{"formula": "Al(CH3)2Cl + CF3 → Al(CH2)(CH3)Cl + CHF3 (abstraction, gas phase)", "xc": "ωB97X-D3(BJ)", "doublet TS entropy relative to isolated reactants (T = 298 K, p = 1 bar) [J/(mol K)]": -163.6, "ZPE correction to the doublet barrier height measured from the isolated reactants [kJ/mol]": -9.1}
{"formula": "hafnium diboride", "sg": "P6/mmm", "case": "cleavage fracture on (10-10) planes, AlB2 structure type, stepped cleavage, lateral supercell 4.69 by 4.69 Å with 96° between its edges", "xc": "PBEsol on rescaled r²SCAN geometries", "remark": "not checked against measurements; may be of another magnetic state", "relaxed W_sep (two-surface total, lowest-energy r2SCAN geometry found) [J m⁻²]": 8.10}
{"formula": "wurtzite zinc(II) oxide", "sg": "P63mc", "case": "O-site Te (TeO), total magnetic moment 0 μB for q = +6 and 1 μB for q = +5", "xc": "HSE06", "remark": "the same atoms are lower as another defect; it has rearranged away from the named sites; one charge is never the lowest (negative U); an unsure charge correction; one vibration describes it poorly; from an extrapolated curve; such barriers missed their lab check, and real ones can be far lower", "classical barrier to electron trapping by the defect in charge state +6, from configuration-coordinate curves [eV]": 0.24, "Marcus barrier for conduction-band electron capture by the +6 charge state [eV]": 0.09, "Marcus activation energy for hole capture by the defect in charge state +5 [eV]": 0.14}
{"formula": "the gas-phase reaction AlMeCl2(SMe2) → AlMeCl2 + Me2S", "xc": "a collision-limit estimate on ωB97M-V//PBE0-D3(BJ)", "remark": "not checked against measurements", "upper-bound log10 k(p→∞) at 200 °C, with k in s⁻¹": 7.4, "upper-bound log10 k(p→∞) at 300 °C, with k in s⁻¹": 9.3, "upper-bound log10 k(p→∞) at 400 °C, with k in s⁻¹": 10.6}